Calculated properties

LiCa2NTe in P4/mmm / PET-MAD-S 1.6+D3(BJ) (machine-learned potential) / bulk modulus 58 GPa
tantalum zirconium titanium nitride (TaZr4TiN6) in P4mm / PET-OMat-S (machine-learned potential) / bulk modulus 251 GPa
hafnium nickel silicide (Hf2NiSi2) in Immm / SevenNet-0 (machine-learned potential) / bulk modulus 165 GPa
ordered Sc0.25Ga0.5Al0.25N in Amm2 / PBEsol / bulk modulus 175 GPa
HgZn4S3Se2 in R3m / PET-OMAD-S (machine-learned potential) / bulk modulus 65 GPa
ordered Si3Sn0.5Ge1.5C in Fmm2 / HSE06 / bulk modulus 100 GPa
barium copper bismuth selenide (BaCuBiSe3) in P2_1/m / PET-MAD-S 1.6 (machine-learned potential) / bulk modulus 40 GPa
ordered Cs0.75Rb0.25PbBr3 in Pm / PBEsol / bulk modulus 15 GPa
CuSnBi intermetallic in P6_3mc / HSE06 / bulk modulus 42 GPa
RbIrS2 in P-3m1 / LDA / bulk modulus 89 GPa
NiCuAl intermetallic in Imm2 / PET-OMat-S (machine-learned potential) / bulk modulus 148 GPa
Cd4Se3O in P-43m / vdW-DF-cx / bulk modulus 63 GPa
AlTaW4 intermetallic in Cmmm / PET-OMAD-S (machine-learned potential) / bulk modulus 230 GPa
yttrium hafnium arsenide (Y2HfAs3) in P-3m1 / PET-OMAD-S (machine-learned potential) / bulk modulus 96 GPa
ordered Mg0.25Hg0.75Se0.25Te0.75 in R3m / PBEsol / bulk modulus 42 GPa
half-Heusler TaIrGe / PBEsol / bulk modulus 216 GPa